Computed values

According to r²SCAN on HSE06 geometries, F_O–In_Sn in tetragonal rutile tin dioxide (charge +1, spin 1/2, about Cs symmetry, nucleus: F with 2 Sn at 2.16 to 2.17 Å and 1 In at 2.32 Å, part of the defect, 3.33 Å from the atom with the most spin) (remark: in a test radical the isotropic part was over 25% off the all-electron value) has a ¹⁹F isotropic hfc constant of -4.43 MHz and an axial component b of the fluorine-19 hyperfine interaction (A∥ = a_iso + 2b) of 0.46 MHz.
At the r²SCAN with a full core hole level, an O atom (neighbours Ga at 1.83 Å (which has 4 O), Zn at 1.97 Å (4 O), In at 2.05 Å (5 O), Zn at 2.42 Å (6 O)) in non-crystalline In–Ga–Zn oxide with [In]:[Ga]:[Zn] = 3:1:2 (pristine, quenched model 6, 1 eV broadening, energies calibrated against the measured ZnO peak) (remark: not checked against measurements; a learned potential made the glass) shows a cross section at the 1st of 2 maxima in the O K-edge NEXAFS spectrum of 1.15 Mb and an O K-edge XANES peak height (absolute cross section, 2nd of 2 peaks) of 0.64 Mb.
According to PBEsol + Boltzmann transport, α-molybdenum monoboride (remark: the same calculation in r2SCAN missed its lab check) has an a-axis phonon-limited resistivity at 673 K of 31.8 μΩ·cm, a phonon-limited electrical resistivity along c at 673 K of 42.8 μΩ·cm and a directionally averaged electron-phonon resistivity at 673 K of 34.8 μΩ·cm.
According to DFT (r2SCAN), Si• with Ge, O and Si back bonds near the interface of HfO₂/SiO₂ on Si₀.₅Ge₀.₅(001) coherently strained to Si (0.4 Å into the Si0.5Ge0.5 from interface 4, the lower (001) face of Si0.5Ge0.5 against SiO2, total charge 0, reaction: Si-H + H2O → Si-OH + H2) (remark: one path at one site in one model; not checked against measurements) has an ETS − EIS of 2.39 eV.
At the DFT-LDA level, polar orthorhombic Hf₀.₅Zr₀.₅O₂ (space group 29) with cation-site Ba at 6.25% and compensating O vacancies on 3.12% of the O sublattice (biaxially strained (-2%) (111) film, single Hf₁₅Zr₁₅Ba₂O₆₂ SQS, coherent polarization reversal, O-crossing path through Pbcm (cation planes traversed)) (remark: the same calculation in r2SCAN+rVV10 missed its lab check; real films switch at far lower fields) shows an intrinsic coercive field from max. dE/dP along the path, forward switching of 15.9 MV/cm and an ideal coercive field from the steepest point of the switching energy profile, backward of 17.7 MV/cm.
At the r²SCAN+rVV10 level, a single Sb adatom on Cu(110) shows a nearest-neighbour distance to Cu at the preferred adsorption site of 2.60 Å, a vertical adatom height in the most favourable adsorption site, referenced to the clean surface's outermost atom of 1.42 Å, a Bader charge q in the most favorable site of -0.05 e and an absolute Hirshfeld spin moment of the adatom at its most stable site of 0.00 μB.
According to DFT (r2SCAN), polar orthorhombic (Pca21) Hf₀.₅Zr₀.₅O₂ with Al on 6.25% of the cation sites and Cl on 3.12% of the anion sites (relaxed lattice parameters and positions (zero stress), one Hf₁₅Zr₁₅Al₂O₆₂Cl₂ SQS, no configurational averaging) has an average clamped static dielectric constant of 24.8, a static dielectric tensor component ε11 at fixed strain, with 1 along the long axis a of 19.3, a clamped static relative permittivity along b of 26.7 and a low-frequency dielectric constant along [001], the polar axis, at constant strain of 28.4.
At the DFT-LDA level, Er-doped antipolar orthorhombic Pbca ZrO₂ with 6.25% Er on the cation sites and 1.56% charge-compensating O vacancies on the O sites (epitaxially strained to the (001) plane of the polar phase at +2% biaxial strain, in its own lowest-energy orientation, single Zr₃₀Er₂O₆₃ SQS) (remark: not checked against measurements; 4f levels left out) shows a calculated energy band gap (counting any defect levels) of 3.39 eV.
At the PBEsol ΔSCF on r²SCAN+rVV10 geometries level, a Co atom (bonded to 5 C and Co) of intact adsorbed dicobalt hexacarbonyl tert-butylacetylene on bare α-Al₂O₃ (0001) substrate (areal coverage of 0.73 per square nanometer) (remark: its lab check passed, but had no case like this; its calibration, in a metal, may not carry over; a bond of the surface opens; less sure for a transition metal in a compound) shows a Co 2p3/2 core-level binding energy (CLBE, from the surface's pre-adsorption vacuum level, aligned to one measured peak) of 786.81 eV.
At the HSE06 ΔSCF on r²SCAN+rVV10 geometries level, a C atom (in C8H26N4Zr; bonded to 3 H and N; one of 8 alike) of reacted Zr(NMe2)4 (turned into C8H26N4Zr (with H2 from the slab, on O)) on a-SiO₂ with OH coverage of 4.1 nm⁻² (areal coverage of 0.69 per square nanometer) (remark: not checked against measurements; one small patch, and a learned potential made the glass; the surface is metastable, as it has a lower form; other products may be lower) shows a ΔEB C 1s relative to Zr(NMe2)4 in the gas phase, C with 3 H and N neighbours, averaged over 8 atoms of 0.48 eV.
At the PBEsol ΔSCF on r²SCAN+rVV10 geometries level, a surface Co atom (bonded to 9 Co, and to O and Cl of the adsorbate; 0.2 Å above the adsorbate-free surface's top heavy atom) beside intact adsorbed MoOCl4 on bare Co(0001) (coverage 1.19 per nm²) (remark: its lab check passed, but had no case like this; at best metastable, as a reacted form is lower; about the mean of a spin-split line) shows an EB(Co 2p3/2) − EB(substrate Co 2p3/2) of -0.18 eV.
According to r²SCAN on HSE06 geometries, Al_Si–B_Si in 4H-silicon carbide (space group P6₃mc) (4H polytype, charge -1, spin 1/2, on the hexagonal site of Si and the quasi-cubic site of Si, about Cs symmetry, nucleus: C with 4 Si at 1.88 to 1.90 Å, 2.94 Å from the atom with the most spin, mean of 2 alike) (remark: in a test radical the isotropic part was over 25% off the all-electron value) has an isotropic HFCC for ¹³C of 18.0 MHz and a b(¹³C) (where A∥ = a + 2b) of 5.46 MHz.
According to rev-vdW-DF2, the band of the Ru-C stretch of C bonded to O and Ru (one mode per cell) at the reacting site before the step W(CO)5* → W(CO)4* + CO* (earlier: W(CO)6 dissociates at its bond to CO) on bare Ru(0001) (1.0 nm² cell) has a mean internuclear distance r of the bonds taking part in the stretch of 1.894 Å.
At the hybrid DFT (HSE06) level, an As vacancy with added Cl near the interface of Al2O3 on cation-terminated In0.5Ga0.5As(001) (2.0 Å into the In0.5Ga0.5As from interface 1, the upper cation-terminated (001) face of In0.5Ga0.5As against Al2O3) (remark: one site in one model; shallow levels aren't counted) shows a charge state with the lowest formation energy at every Fermi level in the In₀.₅Ga₀.₅As gap of 2 e.
At the DFT-LDA level, wurtzite AlN co-doped with Mg (16.7% of cation sites) and Si (16.7% of cation sites) ((0001) layer under equibiaxial strain of -1%, one Al₃₂Mg₈Si₈N₄₈ special quasi-random cell, domain-wall-free polarity inversion through the h-BN-like layered structure) (remark: the same calculation in r2SCAN+rVV10 missed its lab check; real films switch at far lower fields) shows an intrinsic coercive field from max. dE/dP along the path, forward switching of 41.4 MV/cm and an ideal coercive field from the steepest point of the switching energy profile, backward of 41.6 MV/cm.
According to ωB97M-V/SMD//B3LYP-D4, the aqueous cleavage of the Si-Cl bond of Si(SiH3)3-Cl (a cluster model of silicon after a halogen's etch) by HF (4 further explicit waters, etchant at 1 mol/L, an alternative to the lowest path found, direct path with no adduct) (remark: this method missed its lab check) has a free energy of activation ΔG_act (25 °C, max. rise from reactants or any prior minimum) of 36.6 kJ/mol.
According to DFT (r2SCAN), Ti_Mg–V_Mg in magnesium oxide (space group Fm3̄m) (global-minimum configuration found for each charge state) (remark: the supercell may bias an open shell's anisotropy; not checked against measurements) has a lowest eigenvalue of the elastic dipole tensor in charge state -1, with the Fermi level at the VBM (positive for lattice expansion) of 2.0 eV, a middle eigenvalue of the elastic dipole tensor, charge state -1, EF at the valence band maximum (positive for lattice expansion) of 2.6 eV and a largest eigenvalue of the defect force-dipole tensor at charge -1, with the Fermi level at the valence band edge (positive when the defect expands the lattice) of 4.5 eV.
At the LC-ωPBE-D3(BJ)/SMD//B3LYP-D4 level, the oxidation of the Ge–Si bond in GeH(SiH₃)₂-SiH₃ (a cluster model of SiGe) by aqueous H₂O₂ in the presence of F⁻ (+3 explicit H2O, [preassociated etchant] = 1 M, stepwise oxidation) (remark: this method missed its lab check) shows a free energy of the pre-reaction complex with respect to the isolated reactants at 25 °C of 24.7 kJ/mol, a Gibbs free energy of the first transition state (Si-F bond formation) relative to the separated reactants at 25 °C of 53.1 kJ/mol, a Gibbs free energy of the intermediate (bond intact) relative to the separated reactants at 25 °C of 49.9 kJ/mol, a Gibbs energy of the second transition state relative to the separated reactants (Ge-O forms, Si-O forms, Ge-Si breaks, O-O breaks and H transfer, 25 °C) of 133.8 kJ/mol and a relative Gibbs energy of the post-reaction complex (25 °C, separated reactants as zero) of -389.9 kJ/mol.
According to PBEsol on r²SCAN geometries, substitutional Hf on the Nb site in amorphous NbN (mean of the per-site values) (remark: not checked against measurements; a learned potential made the glass) has an E_sub (vs. bulk Hf and bulk Nb) of -1.03 eV.
At the rev-vdW-DF2//r²SCAN+rVV10 level, the removal of one surface atom as Rh(g) on Br-covered Rh(111) at a coverage of 4.0 Br atoms/nm², starting from the clean surface (0.75 nm² surface cell) (remark: not checked against measurements; an upper bound; r2SCAN+rVV10's magnetism here may be an artefact) shows an E_removal (easiest site found, any ligands from the surface) of 7.19 eV.
At the RPBE at r²SCAN's lattice level, a S_O center in monoclinic zirconia (space group P2₁/c) (charge +2, at a 3-fold site of O, C1 symmetry, atom: the defect's S, with 1 O and 3 Zr as neighbours) shows an Einstein frequency along the stiffest axis (all other atoms fixed) of 444 cm⁻¹.
According to DFT (r2SCAN), a Li_Nb center in niobium (space group Im3̄m) has a Bader charge on Li of 0.82 e, a Li magnetic moment of 0 μB, a relaxation volume ΔV_rel of -2.8 Å³ and a minimum Li-Nb distance of 2.87 Å.
According to DFT (r2SCAN), C_As–V_As in zinc-blende gallium arsenide (space group F4̄3m) (charge +2, Cs symmetry, local vibrational mode: the 2nd highest of 3) has a wave number within the harmonic approximation of 574 cm⁻¹, a harmonic wavenumber for a supercell of 64 lattice sites with single-k-point sampling of 579 cm⁻¹ and a harmonic vibrational wavenumber after ¹²C → ¹³C isotopic substitution of the defect's C of 553 cm⁻¹.
According to r²SCAN+rVV10//rev-vdW-DF2, the reaction MoHCp(CO)3* + O* → MoH(CO)3* + cyclo[CH(O)CHCHCHCH]* on Mo(110) precovered with 11.4 O per nm² (1.75 nm² cell) (remark: the same calculation in rev-vdW-DF2 missed its lab check on clean surfaces' barriers; the layer has a lower arrangement that the search missed; the barrier may be far too high, as the path may not begin at the reactant's lowest pose; only an estimate, as no saddle converged; the clean surface's cell may differ in width; the clean surface's value is doubtful) has a difference in gas-referenced transition-state energy between the covered and clean surfaces (covered − clean) of 4.12 eV.
At the binary-encounter-Bethe (BEB) theory on G0W0 levels//ωB97X-D3(BJ) level, gaseous Pd(CO) (name: carbonylpalladium) (remark: not checked against measurements) shows a total electron ionization cross section at 10 eV of 0.439 Å², a total electron ionization cross section at 12 eV of 1.38 Å², a total electron ionization cross section at 15 eV of 2.65 Å², a total electron ionization cross section at 20 eV of 4.68 Å², a total electron ionization cross section at 30 eV of 7.46 Å² and a total electron ionization cross section at 50 eV of 9.75 Å².
At the transition-state theory on r²SCAN+rVV10 level, one NH3 molecule in non-crystalline TiSi₂O₆ (at one cell's bottleneck, in a ring of 3 Ti, 6 Si and 9 O atoms, centred 2.25 Å from the nearest atom of the undisturbed glass, closest contact H to O 1.79 Å) (remark: not checked against measurements; a learned potential made the glass; bonds of the glass change; may hold only below about 10^-7 Pa; counted from a lower form of the glass; a lower path may be missing; uncertain by an order of magnitude or more; a real film may be far more permeable) shows a log₁₀[P/(mol m⁻¹ s⁻¹ Pa⁻¹)] (that cell, dilute gas, 25 °C) of -22.4.
According to r²SCAN+rVV10, single Pb atom on Te-deficient freestanding monolayer 1H-MoTe₂, one Te atom removed from the top surface (at the top of the penetration barrier) has a z − z_mid, with z_mid the mid-plane of the sheet of -1.84 Å, a Bader charge of Pb of 0.23 e, a Hirshfeld spin moment of Pb of 0.00 μB, a net spin moment of 0.0 μB, a minimum Pb–Te distance of 2.66 Å and a minimum Pb–Mo distance of 2.91 Å.
At the DFT (r2SCAN) level, cleavage along the (111) plane of magnesium aluminate (space group Fd3̄m) (spinel structure, a corrugated cut whose sides interlock by 0.65 Å, with Mg outermost on one side and O on the other) (remark: not checked against measurements; may depend on the slab's thickness) shows a relaxed cleavage energy (sum over both faces, 1×1 cell) of 5.59 J/m².
At the PBEsol on r²SCAN+rVV10 geometries level, a (110) rs-MgO/rs-ZnO SL (3 and 1 cation planes in turn, stress-free, space group Pmmm, pseudocubic axes a ≤ b) (remark: not checked against measurements) shows an average a-axis dynamical effective charge of oxygen of -2.06 e, a mean Born effective charge Z*bb of O of -2.06 e and an average Born effective charge of O along the c axis of -2.07 e.
According to harmonic transition-state theory on r²SCAN+rVV10//rev-vdW-DF2, SiH₂* → SiH* + H* on Ir(100) (remark: the same calculation in rev-vdW-DF2 missed its lab check on barriers; no saddle was found on the path) has a log10 of the rate constant of the forward reaction in s⁻¹ at 200 °C of 13.0, a log10 of the rate constant of the forward reaction in s⁻¹ at 300 °C of 13.0, a log10 of the rate constant of the forward reaction in s⁻¹ at 400 °C of 13.1 and a log10 kb (s⁻¹ per site, unit coverages) at 300 °C of -3.9.
At the PBEsol ΔSCF on r²SCAN+rVV10 geometries level, an F atom (bonded to Al of the surface; the lower in binding energy of 2 such) of reacted MoF6 (split into F4Mo (on Al and N) and 2 × F (on Al)) on clean (101̄0) surface of AlN (areal coverage of 1.08 per square nanometer) (remark: not checked against measurements; other products may be lower) shows a F 1s core-level shift (CLS) from the line of F bound to Mo in gas-phase MoF₆ of -4.58 eV.
At the r²SCAN+rVV10 level, monoclinic HfO₂, space group P21/c, with Sn substituted on 6.25% of the cation sublattice (epitaxially strained to the (111) plane of the polar phase at -2% biaxial strain, in its own lowest-energy orientation, single Hf₃₀Sn₂O₆₄ SQS) (remark: not checked against measurements; the monoclinic phase is strongly distorted) shows a relative energy (polar Pca2_1 film = 0) of 2.6 meV per formula unit.